K2TeO3 (potassium tellurite) in P-3
functional: HSE06
static dielectric constant: 7.3

Li4PbO4 (lithium orthoplumbate) in Cmcm
functional: r2SCAN
r²SCAN fraction of the positive part of CTE(300 K) compensated by modes with γi < 0: 2 %
direction-averaged CLTE at 300 K (full QHA with r2SCAN): 16.0 ppm/°C
Young's modulus times the square of the r2SCAN mean linear thermal expansion coefficient at 300 K: 23.7 J/(m³ K²)